DFT results

As3PS6 (space group Pm)
functional: r²SCAN+D3(BJ)
remark: without LO-TO splitting
highest phonon wavenumber at q = 0 (without LO–TO splitting): 452 cm⁻¹